Relaxed structures from a DFT study of SiH3N(CH3)2 adsorbed on Si-terminated IrSi(011) (axes b < a < c) precovered with 5.1 F per nm²

They can include metastable forms and reference structures, such as a clean host or a free molecule. Learned potentials proposed many of the starting structures, and made any amorphous part.

A slab (F8Ir48Si48), relaxed in rev-vdW-DF2 with the first 48 atoms held:
104
Lattice="13.176 0 0 -5.5698 11.9409 0 0 0 22.5" pbc="T T F"
Si 6.923 2.416 6
Si -0.296 2.818 6
Si 2.237 5.401 6
Si 8.194 5.803 6
Si -2.449 8.386 6
Si 3.507 8.788 6
Si 6.04 11.371 6
Si -1.179 11.774 6
Ir 0.398 0.6 6.788
Ir 4.62 2.107 6.788
Ir 8.888 3.585 6.788
Ir -0.066 5.092 6.788
Ir 4.201 6.571 6.788
Ir 8.423 8.078 6.788
Ir -0.485 9.556 6.788
Ir 3.737 11.063 6.788
Ir 6.696 0.194 7.05
Ir 10.963 1.672 7.05
Ir 2.009 3.179 7.05
Ir 6.277 4.657 7.05
Ir -2.677 6.164 7.05
Ir 1.59 7.643 7.05
Ir 5.812 9.15 7.05
Ir -3.096 10.628 7.05
Si 2.703 0.961 7.837
Si 8.66 1.364 7.837
Si 11.193 3.947 7.837
Si 3.973 4.349 7.837
Si 6.506 6.932 7.837
Si -0.713 7.334 7.837
Si 1.82 9.917 7.837
Si 7.777 10.319 7.837
Si 12.434 0.724 8.916
Si 5.215 1.126 8.916
Si 7.747 3.709 8.916
Si 0.528 4.111 8.916
Si 3.061 6.694 8.916
Si 9.018 7.096 8.916
Si -1.625 9.68 8.916
Si 4.331 10.082 8.916
Ir 10.131 0.415 9.704
Ir 1.222 1.894 9.704
Ir 5.444 3.401 9.704
Ir 9.712 4.879 9.704
Ir 0.758 6.386 9.704
Ir 5.025 7.864 9.704
Ir -3.929 9.371 9.704
Ir 0.339 10.849 9.704
Ir 7.506 1.5 9.878
Ir -1.372 2.958 9.878
Ir 2.819 4.485 9.878
Ir 7.117 5.944 9.878
Ir -1.867 7.47 9.878
Ir 2.431 8.929 9.878
Ir 6.622 10.455 9.878
Ir -2.256 11.914 9.878
Si 3.505 2.267 10.7
Si 9.504 2.642 10.7
Si -1.181 5.252 10.701
Si 4.817 5.627 10.7
Si 7.308 8.237 10.7
Si 0.131 8.613 10.7
Si 2.622 11.222 10.7
Si -4.556 11.598 10.701
Si 0.125 2.084 11.93
Si 6.081 2.487 11.93
Si 8.614 5.07 11.93
Si 1.394 5.472 11.93
Si 3.928 8.055 11.93
Si -3.292 8.457 11.93
Si -0.759 11.04 11.93
Si 5.198 11.443 11.93
Ir 6.848 0.257 12.48
Ir 10.955 1.837 12.48
Ir 2.162 3.242 12.48
Ir 6.269 4.822 12.48
Ir -2.525 6.227 12.481
Ir 1.582 7.807 12.48
Ir 5.965 9.212 12.48
Ir -3.104 10.792 12.481
Ir 4.158 1.304 12.712
Ir 8.356 2.827 12.712
Ir -0.529 4.29 12.712
Ir 3.669 5.812 12.712
Ir 7.961 7.275 12.712
Ir -1.017 8.797 12.712
Ir 3.274 10.26 12.712
Ir 7.472 11.782 12.712
Si 9.048 0.61 13.585
Si 1.856 0.994 13.585
Si 4.361 3.595 13.585
Si 10.346 3.979 13.586
Si -0.325 6.58 13.586
Si 5.659 6.965 13.585
Si 8.164 9.566 13.585
Si 0.973 9.95 13.585
F 9.211 0.584 15.182
F 1.764 1.13 15.182
F 4.524 3.568 15.182
F 10.254 4.117 15.182
F -0.162 6.554 15.182
F 5.567 7.102 15.182
F 8.329 9.54 15.182
F 0.88 10.086 15.182

A slab (C2F8H9Ir48NSi49), relaxed in rev-vdW-DF2 with the first 48 atoms held:
117
Lattice="13.176 0 0 -5.5698 11.9409 0 0 0 25" pbc="T T F"
Si 6.923 2.416 6
Si -0.296 2.818 6
Si 2.237 5.401 6
Si 8.194 5.803 6
Si -2.449 8.386 6
Si 3.507 8.788 6
Si 6.04 11.371 6
Si -1.179 11.774 6
Ir 0.398 0.6 6.788
Ir 4.62 2.107 6.788
Ir 8.888 3.585 6.788
Ir -0.066 5.092 6.788
Ir 4.201 6.571 6.788
Ir 8.423 8.078 6.788
Ir -0.485 9.556 6.788
Ir 3.737 11.063 6.788
Ir 6.696 0.194 7.05
Ir 10.963 1.672 7.05
Ir 2.009 3.179 7.05
Ir 6.277 4.657 7.05
Ir -2.677 6.164 7.05
Ir 1.59 7.643 7.05
Ir 5.812 9.15 7.05
Ir -3.096 10.628 7.05
Si 2.703 0.961 7.837
Si 8.66 1.364 7.837
Si 11.193 3.947 7.837
Si 3.973 4.349 7.837
Si 6.506 6.932 7.837
Si -0.713 7.334 7.837
Si 1.82 9.917 7.837
Si 7.777 10.319 7.837
Si 12.434 0.724 8.916
Si 5.215 1.126 8.916
Si 7.747 3.709 8.916
Si 0.528 4.111 8.916
Si 3.061 6.694 8.916
Si 9.018 7.096 8.916
Si -1.625 9.68 8.916
Si 4.331 10.082 8.916
Ir 10.131 0.415 9.704
Ir 1.222 1.894 9.704
Ir 5.444 3.401 9.704
Ir 9.712 4.879 9.704
Ir 0.758 6.386 9.704
Ir 5.025 7.864 9.704
Ir -3.929 9.371 9.704
Ir 0.339 10.849 9.704
Ir 7.504 1.499 9.879
Ir -1.371 2.962 9.877
Ir 2.821 4.486 9.88
Ir 7.12 5.955 9.892
Ir -1.866 7.47 9.872
Ir 2.432 8.931 9.879
Ir 6.622 10.445 9.886
Ir -2.253 11.916 9.877
Si 3.508 2.267 10.699
Si 9.499 2.649 10.688
Si -1.181 5.256 10.697
Si 4.828 5.621 10.708
Si 0.129 8.614 10.697
Si 2.618 11.224 10.703
Si -4.554 11.596 10.682
Si 7.333 8.215 10.759
Si 0.123 2.095 11.922
Si 6.073 2.502 11.928
Si 8.593 5.11 11.931
Si 1.393 5.469 11.924
Si 3.924 8.053 11.919
Si -3.323 8.438 11.934
Si -0.762 11.037 11.929
Si 5.189 11.434 11.921
Ir 6.842 0.26 12.483
Ir 10.946 1.836 12.464
Ir 2.165 3.24 12.482
Ir 6.264 4.83 12.519
Ir -2.515 6.219 12.473
Ir 1.578 7.808 12.478
Ir 5.964 9.21 12.496
Ir -3.113 10.787 12.467
Ir 4.16 1.301 12.711
Ir 8.346 2.84 12.693
Ir -0.525 4.287 12.71
Ir 3.66 5.808 12.706
Ir -1.035 8.793 12.702
Ir 3.271 10.256 12.714
Ir 7.459 11.795 12.68
Ir 7.957 7.288 12.926
Si 10.341 3.976 13.542
Si 9.041 0.62 13.568
Si 1.854 0.99 13.566
Si 4.353 3.593 13.588
Si -0.319 6.585 13.57
Si 5.612 6.988 13.606
Si 8.158 9.636 13.593
Si 0.962 9.948 13.572
H 8.476 6.739 14.577
F 9.198 0.609 15.171
F 1.752 1.109 15.169
F 4.514 3.57 15.191
F 10.22 4.09 15.152
F -0.153 6.559 15.179
F 5.384 7.098 15.206
F 8.292 9.756 15.203
F 0.858 10.075 15.176
Si 8.328 6.638 16.229
H 7.806 5.264 16.425
H -1.794 8.172 16.428
H 7.434 7.765 16.548
H -3.378 8.94 16.756
H -1.598 5.627 16.941
N 9.832 6.838 17.002
C -2.693 8.144 17.07
H 10.095 4.802 17.5
C -2.527 5.747 17.521
H -2.372 8.344 18.106
H -2.253 5.974 18.566

A slab (C2F8H9Ir48NSi49), relaxed in rev-vdW-DF2 with the first 48 atoms held:
117
Lattice="13.176 0 0 -5.5698 11.9409 0 0 0 25" pbc="T T F"
Si 6.923 2.416 6
Si -0.296 2.818 6
Si 2.237 5.401 6
Si 8.194 5.803 6
Si -2.449 8.386 6
Si 3.507 8.788 6
Si 6.04 11.371 6
Si -1.179 11.774 6
Ir 0.398 0.6 6.788
Ir 4.62 2.107 6.788
Ir 8.888 3.585 6.788
Ir -0.066 5.092 6.788
Ir 4.201 6.571 6.788
Ir 8.423 8.078 6.788
Ir -0.485 9.556 6.788
Ir 3.737 11.063 6.788
Ir 6.696 0.194 7.05
Ir 10.963 1.672 7.05
Ir 2.009 3.179 7.05
Ir 6.277 4.657 7.05
Ir -2.677 6.164 7.05
Ir 1.59 7.643 7.05
Ir 5.812 9.15 7.05
Ir -3.096 10.628 7.05
Si 2.703 0.961 7.837
Si 8.66 1.364 7.837
Si 11.193 3.947 7.837
Si 3.973 4.349 7.837
Si 6.506 6.932 7.837
Si -0.713 7.334 7.837
Si 1.82 9.917 7.837
Si 7.777 10.319 7.837
Si 12.434 0.724 8.916
Si 5.215 1.126 8.916
Si 7.747 3.709 8.916
Si 0.528 4.111 8.916
Si 3.061 6.694 8.916
Si 9.018 7.096 8.916
Si -1.625 9.68 8.916
Si 4.331 10.082 8.916
Ir 10.131 0.415 9.704
Ir 1.222 1.894 9.704
Ir 5.444 3.401 9.704
Ir 9.712 4.879 9.704
Ir 0.758 6.386 9.704
Ir 5.025 7.864 9.704
Ir -3.929 9.371 9.704
Ir 0.339 10.849 9.704
Ir 7.507 1.496 9.882
Ir -1.369 2.963 9.877
Ir 2.82 4.484 9.877
Ir 7.121 5.96 9.88
Ir -1.866 7.468 9.882
Ir 2.441 8.935 9.878
Ir -2.25 11.916 9.873
Ir 6.624 10.444 9.973
Si 3.509 2.265 10.706
Si 9.506 2.646 10.691
Si -1.181 5.252 10.708
Si 4.819 5.633 10.681
Si 0.142 8.609 10.694
Si 2.624 11.22 10.711
Si -4.529 11.6 10.699
Si 7.295 8.239 10.76
Si 0.134 2.093 11.929
Si 6.085 2.469 11.926
Si 8.623 5.09 11.927
Si 1.399 5.474 11.924
Si 3.981 8.076 11.923
Si -3.271 8.459 11.911
Si -0.742 11.043 11.923
Si 5.219 11.442 11.925
Ir 6.282 4.802 12.438
Ir 6.855 0.252 12.496
Ir 10.966 1.845 12.47
Ir 2.169 3.249 12.482
Ir -2.516 6.235 12.497
Ir 1.615 7.81 12.475
Ir -3.074 10.8 12.48
Ir 4.163 1.302 12.721
Ir 8.36 2.835 12.698
Ir -0.521 4.296 12.723
Ir 3.678 5.811 12.691
Ir -1 8.792 12.707
Ir 3.277 10.274 12.736
Ir 7.499 11.79 12.7
Ir 7.979 7.291 12.751
Ir 5.929 9.261 12.802
Si 9.06 0.638 13.55
Si 1.863 1.01 13.582
Si 4.368 3.603 13.57
Si 10.349 3.984 13.576
Si -0.302 6.588 13.58
Si 5.683 6.88 13.575
Si 8.271 9.583 13.582
Si 0.973 9.948 13.569
H 5.481 9.503 14.452
F 9.266 0.636 15.157
F 1.756 1.126 15.187
F 4.535 3.598 15.174
F 10.25 4.099 15.181
F -0.118 6.574 15.184
F 5.612 6.825 15.197
F 8.494 9.586 15.191
F 0.881 10.049 15.184
Si 5.606 9.791 16.168
H 6.093 11.188 16.227
H 2.52 8.308 16.413
H 6.517 8.685 16.505
H 4.087 7.513 16.752
H 2.37 10.858 16.845
N 4.1 9.625 16.925
C 3.423 8.333 17.046
C 3.303 10.749 17.417
H 3.87 11.682 17.358
H 3.109 8.181 18.092
H 3.044 10.555 18.471

A slab (C2F8H9Ir48NSi49), relaxed in rev-vdW-DF2 with the first 48 atoms held:
117
Lattice="13.176 0 0 -5.5698 11.9409 0 0 0 25" pbc="T T F"
Si 6.923 2.416 6
Si -0.296 2.818 6
Si 2.237 5.401 6
Si 8.194 5.803 6
Si -2.449 8.386 6
Si 3.507 8.788 6
Si 6.04 11.371 6
Si -1.179 11.774 6
Ir 0.398 0.6 6.788
Ir 4.62 2.107 6.788
Ir 8.888 3.585 6.788
Ir -0.066 5.092 6.788
Ir 4.201 6.571 6.788
Ir 8.423 8.078 6.788
Ir -0.485 9.556 6.788
Ir 3.737 11.063 6.788
Ir 6.696 0.194 7.05
Ir 10.963 1.672 7.05
Ir 2.009 3.179 7.05
Ir 6.277 4.657 7.05
Ir -2.677 6.164 7.05
Ir 1.59 7.643 7.05
Ir 5.812 9.15 7.05
Ir -3.096 10.628 7.05
Si 2.703 0.961 7.837
Si 8.66 1.364 7.837
Si 11.193 3.947 7.837
Si 3.973 4.349 7.837
Si 6.506 6.932 7.837
Si -0.713 7.334 7.837
Si 1.82 9.917 7.837
Si 7.777 10.319 7.837
Si 12.434 0.724 8.916
Si 5.215 1.126 8.916
Si 7.747 3.709 8.916
Si 0.528 4.111 8.916
Si 3.061 6.694 8.916
Si 9.018 7.096 8.916
Si -1.625 9.68 8.916
Si 4.331 10.082 8.916
Ir 10.131 0.415 9.704
Ir 1.222 1.894 9.704
Ir 5.444 3.401 9.704
Ir 9.712 4.879 9.704
Ir 0.758 6.386 9.704
Ir 5.025 7.864 9.704
Ir -3.929 9.371 9.704
Ir 0.339 10.849 9.704
Ir 7.507 1.499 9.879
Ir -1.372 2.957 9.879
Ir 2.831 4.498 9.899
Ir 7.112 5.939 9.88
Ir -1.866 7.471 9.877
Ir 2.43 8.928 9.874
Ir 6.623 10.457 9.878
Ir -2.255 11.916 9.881
Si 3.493 2.274 10.709
Si 9.507 2.639 10.7
Si -1.172 5.248 10.691
Si 4.803 5.639 10.742
Si 7.306 8.236 10.685
Si 0.134 8.614 10.695
Si 2.623 11.22 10.697
Si -4.557 11.6 10.699
Si 0.136 2.082 11.929
Si 6.081 2.476 11.916
Si 8.61 5.054 11.921
Si 1.418 5.465 11.942
Si 3.912 8.011 11.93
Si -3.293 8.459 11.923
Si -0.762 11.036 11.925
Si 5.192 11.432 11.929
Ir 6.849 0.247 12.479
Ir 10.958 1.828 12.481
Ir 2.161 3.23 12.52
Ir 6.275 4.814 12.49
Ir -2.531 6.218 12.457
Ir 1.56 7.804 12.478
Ir 5.954 9.194 12.464
Ir -3.111 10.794 12.483
Ir 4.156 1.292 12.707
Ir 8.353 2.815 12.71
Ir -0.524 4.286 12.706
Ir 7.969 7.264 12.69
Ir -1.031 8.801 12.701
Ir 3.274 10.237 12.7
Ir 7.463 11.777 12.709
Ir 3.668 5.787 12.867
Si 9.048 0.594 13.573
Si 1.851 0.985 13.586
Si 4.407 3.558 13.59
Si 10.348 3.973 13.57
Si -0.353 6.584 13.556
Si 5.705 6.973 13.58
Si 8.154 9.559 13.567
Si 0.973 9.945 13.579
H 3.304 5.826 14.627
F 9.21 0.565 15.175
F 1.766 1.121 15.192
F 4.614 3.448 15.193
F 10.26 4.116 15.173
F -0.265 6.583 15.173
F 5.658 7.132 15.191
F 8.303 9.522 15.171
F 0.881 10.07 15.184
H 1.558 4.884 16.018
Si 2.586 5.947 16.099
H 2.19 7.374 16.091
N 3.628 5.641 17.406
H 3.155 3.583 17.501
H 4.284 7.644 17.543
H 4.883 3.96 17.717
H 5.573 6.426 17.718
C 3.859 4.303 17.937
C 4.52 6.655 17.953
H 3.722 4.313 19.032
H 4.408 6.691 19.05

A slab (C2F8H9Ir48NSi49), relaxed in rev-vdW-DF2 with the first 48 atoms held:
117
Lattice="13.176 0 0 -5.5698 11.9409 0 0 0 25" pbc="T T F"
Si 6.923 2.416 6
Si -0.296 2.818 6
Si 2.237 5.401 6
Si 8.194 5.803 6
Si -2.449 8.386 6
Si 3.507 8.788 6
Si 6.04 11.371 6
Si -1.179 11.774 6
Ir 0.398 0.6 6.788
Ir 4.62 2.107 6.788
Ir 8.888 3.585 6.788
Ir -0.066 5.092 6.788
Ir 4.201 6.571 6.788
Ir 8.423 8.078 6.788
Ir -0.485 9.556 6.788
Ir 3.737 11.063 6.788
Ir 6.696 0.194 7.05
Ir 10.963 1.672 7.05
Ir 2.009 3.179 7.05
Ir 6.277 4.657 7.05
Ir -2.677 6.164 7.05
Ir 1.59 7.643 7.05
Ir 5.812 9.15 7.05
Ir -3.096 10.628 7.05
Si 2.703 0.961 7.837
Si 8.66 1.364 7.837
Si 11.193 3.947 7.837
Si 3.973 4.349 7.837
Si 6.506 6.932 7.837
Si -0.713 7.334 7.837
Si 1.82 9.917 7.837
Si 7.777 10.319 7.837
Si 12.434 0.724 8.916
Si 5.215 1.126 8.916
Si 7.747 3.709 8.916
Si 0.528 4.111 8.916
Si 3.061 6.694 8.916
Si 9.018 7.096 8.916
Si -1.625 9.68 8.916
Si 4.331 10.082 8.916
Ir 10.131 0.415 9.704
Ir 1.222 1.894 9.704
Ir 5.444 3.401 9.704
Ir 9.712 4.879 9.704
Ir 0.758 6.386 9.704
Ir 5.025 7.864 9.704
Ir -3.929 9.371 9.704
Ir 0.339 10.849 9.704
Ir 7.507 1.502 9.879
Ir -1.371 2.971 9.893
Ir 2.82 4.486 9.868
Ir 7.118 5.946 9.88
Ir -1.868 7.459 9.887
Ir 2.433 8.931 9.877
Ir 6.622 10.456 9.88
Ir -2.255 11.916 9.877
Si 3.507 2.272 10.688
Si 9.516 2.635 10.709
Si 4.815 5.628 10.699
Si 7.305 8.239 10.704
Si 0.131 8.611 10.685
Si 2.626 11.223 10.696
Si -4.561 11.604 10.693
Si -1.156 5.228 10.766
Si 0.101 2.129 11.928
Si 6.078 2.49 11.925
Si 8.609 5.076 11.914
Si 1.359 5.453 11.939
Si 3.928 8.054 11.928
Si -3.298 8.452 11.922
Si -0.76 11.046 11.924
Si 5.193 11.464 11.929
Ir 6.85 0.256 12.476
Ir 10.947 1.849 12.53
Ir 2.171 3.238 12.461
Ir 6.263 4.827 12.484
Ir -2.522 6.231 12.503
Ir 1.577 7.803 12.463
Ir 5.962 9.222 12.484
Ir -3.112 10.793 12.467
Ir 4.163 1.303 12.698
Ir 8.343 2.827 12.703
Ir 3.652 5.812 12.703
Ir 7.959 7.276 12.717
Ir -1.027 8.807 12.69
Ir 3.278 10.259 12.709
Ir 7.467 11.805 12.704
Ir -0.539 4.299 12.937
Si 1.862 1.003 13.535
Si 9.033 0.611 13.582
Si 4.356 3.601 13.578
Si 10.284 4.019 13.601
Si -0.317 6.646 13.603
Si 5.649 6.967 13.574
Si 8.16 9.58 13.571
Si 0.974 9.948 13.566
H -0.201 3.584 14.582
F 1.801 1.147 15.144
F 9.175 0.584 15.191
F 4.495 3.567 15.184
F 10.014 4.157 15.193
F -0.122 6.739 15.208
F 5.552 7.104 15.176
F 8.309 9.578 15.177
F 0.877 10.074 15.168
Si -0.031 3.839 16.212
H 1.38 4.277 16.343
H -1.099 4.814 16.498
H 11.489 0.882 16.624
H 10.782 2.512 16.793
N -0.302 2.414 17.105
C 11.541 1.828 17.192
H 0.75 0.583 17.303
H 1.726 2.051 17.573
C 0.738 1.601 17.722
H 11.295 1.606 18.244
H 0.541 1.527 18.806

A slab (C2F8H9Ir48NSi49), relaxed in rev-vdW-DF2 with the first 48 atoms held:
117
Lattice="13.176 0 0 -5.5698 11.9409 0 0 0 25" pbc="T T F"
Si 6.923 2.416 6
Si -0.296 2.818 6
Si 2.237 5.401 6
Si 8.194 5.803 6
Si -2.449 8.386 6
Si 3.507 8.788 6
Si 6.04 11.371 6
Si -1.179 11.774 6
Ir 0.398 0.6 6.788
Ir 4.62 2.107 6.788
Ir 8.888 3.585 6.788
Ir -0.066 5.092 6.788
Ir 4.201 6.571 6.788
Ir 8.423 8.078 6.788
Ir -0.485 9.556 6.788
Ir 3.737 11.063 6.788
Ir 6.696 0.194 7.05
Ir 10.963 1.672 7.05
Ir 2.009 3.179 7.05
Ir 6.277 4.657 7.05
Ir -2.677 6.164 7.05
Ir 1.59 7.643 7.05
Ir 5.812 9.15 7.05
Ir -3.096 10.628 7.05
Si 2.703 0.961 7.837
Si 8.66 1.364 7.837
Si 11.193 3.947 7.837
Si 3.973 4.349 7.837
Si 6.506 6.932 7.837
Si -0.713 7.334 7.837
Si 1.82 9.917 7.837
Si 7.777 10.319 7.837
Si 12.434 0.724 8.916
Si 5.215 1.126 8.916
Si 7.747 3.709 8.916
Si 0.528 4.111 8.916
Si 3.061 6.694 8.916
Si 9.018 7.096 8.916
Si -1.625 9.68 8.916
Si 4.331 10.082 8.916
Ir 10.131 0.415 9.704
Ir 1.222 1.894 9.704
Ir 5.444 3.401 9.704
Ir 9.712 4.879 9.704
Ir 0.758 6.386 9.704
Ir 5.025 7.864 9.704
Ir -3.929 9.371 9.704
Ir 0.339 10.849 9.704
Ir 7.52 1.513 9.886
Ir 11.793 2.956 9.932
Ir 2.822 4.489 9.877
Ir 7.116 5.946 9.883
Ir -1.865 7.472 9.879
Ir 2.432 8.931 9.876
Ir 6.621 10.466 9.877
Ir -2.257 11.916 9.878
Si 3.504 2.273 10.694
Si -1.179 5.254 10.725
Si 4.816 5.63 10.707
Si 7.298 8.248 10.7
Si 0.131 8.614 10.699
Si 2.629 11.227 10.69
Si -4.558 11.603 10.7
Si 9.535 2.617 10.771
Si 0.112 2.124 11.934
Si 6.092 2.507 11.923
Si 8.604 5.097 11.903
Si 1.392 5.482 11.934
Si 3.932 8.07 11.927
Si -3.298 8.475 11.922
Si -0.764 11.047 11.924
Si 5.194 11.522 11.936
Ir 6.837 0.267 12.454
Ir 2.168 3.252 12.48
Ir 6.27 4.841 12.497
Ir -2.531 6.261 12.488
Ir 1.589 7.824 12.477
Ir 5.955 9.253 12.478
Ir -3.105 10.801 12.476
Ir 4.17 1.316 12.699
Ir 8.351 2.855 12.741
Ir 3.668 5.829 12.72
Ir 7.951 7.298 12.714
Ir -1.021 8.81 12.709
Ir 3.279 10.28 12.705
Ir 7.484 11.802 12.718
Ir 11.006 1.865 12.769
Ir -0.531 4.333 12.772
Si 8.981 0.618 13.597
Si 1.886 1.004 13.553
Si 4.364 3.609 13.579
Si 10.29 4.093 13.58
Si -0.314 6.625 13.59
Si 5.655 6.995 13.58
Si 8.16 9.581 13.575
Si 0.981 9.963 13.571
H 11.385 1.731 14.639
H -0.259 3.84 15.114
F 8.992 0.549 15.216
F 1.852 1.101 15.175
F 4.508 3.569 15.185
F 10.124 4.295 15.184
F -0.161 6.626 15.2
F 5.56 7.143 15.181
F 8.297 9.582 15.182
F 0.888 10.103 15.173
H -0.386 0.972 15.501
C 11.843 1.45 15.783
H 11.095 0.744 16.16
H 0.858 2.98 16.205
C -0.117 3.487 16.178
N -1.194 2.597 16.542
H -0.106 4.382 16.811
H 9.456 2.496 17.324
Si 10.76 3.06 17.755
H 10.774 4.538 17.865
H 11.178 2.446 19.049

A slab (F8Ir48Si48), relaxed in rev-vdW-DF2 with the first 48 atoms held:
104
Lattice="13.176 0 0 -5.5698 11.9409 0 0 0 25" pbc="T T F"
Si 6.923 2.416 6
Si -0.296 2.818 6
Si 2.237 5.401 6
Si 8.194 5.803 6
Si -2.449 8.386 6
Si 3.507 8.788 6
Si 6.04 11.371 6
Si -1.179 11.774 6
Ir 0.398 0.6 6.788
Ir 4.62 2.107 6.788
Ir 8.888 3.585 6.788
Ir -0.066 5.092 6.788
Ir 4.201 6.571 6.788
Ir 8.423 8.078 6.788
Ir -0.485 9.556 6.788
Ir 3.737 11.063 6.788
Ir 6.696 0.194 7.05
Ir 10.963 1.672 7.05
Ir 2.009 3.179 7.05
Ir 6.277 4.657 7.05
Ir -2.677 6.164 7.05
Ir 1.59 7.643 7.05
Ir 5.812 9.15 7.05
Ir -3.096 10.628 7.05
Si 2.703 0.961 7.837
Si 8.66 1.364 7.837
Si 11.193 3.947 7.837
Si 3.973 4.349 7.837
Si 6.506 6.932 7.837
Si -0.713 7.334 7.837
Si 1.82 9.917 7.837
Si 7.777 10.319 7.837
Si 12.434 0.724 8.916
Si 5.215 1.126 8.916
Si 7.747 3.709 8.916
Si 0.528 4.111 8.916
Si 3.061 6.694 8.916
Si 9.018 7.096 8.916
Si -1.625 9.68 8.916
Si 4.331 10.082 8.916
Ir 10.131 0.415 9.704
Ir 1.222 1.894 9.704
Ir 5.444 3.401 9.704
Ir 9.712 4.879 9.704
Ir 0.758 6.386 9.704
Ir 5.025 7.864 9.704
Ir -3.929 9.371 9.704
Ir 0.339 10.849 9.704
Ir 7.506 1.5 9.879
Ir -1.372 2.959 9.879
Ir 2.82 4.485 9.879
Ir 7.117 5.944 9.879
Ir -1.867 7.47 9.879
Ir 2.431 8.929 9.879
Ir 6.623 10.456 9.879
Ir -2.255 11.914 9.879
Si 3.505 2.267 10.702
Si 9.504 2.642 10.701
Si -1.181 5.252 10.702
Si 4.817 5.627 10.701
Si 7.31 8.237 10.7
Si 0.131 8.613 10.701
Si 2.622 11.222 10.701
Si -4.555 11.598 10.701
Si 0.126 2.086 11.931
Si 6.083 2.488 11.93
Si 8.616 5.07 11.931
Si 1.396 5.473 11.93
Si 3.929 8.055 11.93
Si -3.29 8.459 11.931
Si -0.757 11.041 11.931
Si 5.199 11.444 11.93
Ir 6.85 0.257 12.482
Ir 10.956 1.837 12.481
Ir 2.164 3.243 12.483
Ir 6.27 4.822 12.48
Ir -2.523 6.228 12.481
Ir 1.584 7.808 12.481
Ir 5.966 9.212 12.479
Ir -3.103 10.794 12.482
Ir 4.16 1.305 12.714
Ir 8.357 2.827 12.713
Ir -0.527 4.29 12.713
Ir 3.67 5.813 12.713
Ir 7.963 7.275 12.711
Ir -1.016 8.799 12.713
Ir 3.276 10.26 12.713
Ir 7.474 11.783 12.712
Si 9.049 0.611 13.586
Si 1.858 0.996 13.586
Si 4.364 3.597 13.586
Si 10.348 3.981 13.586
Si -0.323 6.582 13.586
Si 5.662 6.966 13.584
Si 8.166 9.566 13.585
Si 0.975 9.951 13.586
F 9.211 0.586 15.183
F 1.766 1.133 15.183
F 4.526 3.571 15.183
F 10.255 4.119 15.182
F -0.161 6.556 15.183
F 5.57 7.106 15.181
F 8.326 9.539 15.182
F 0.883 10.089 15.182
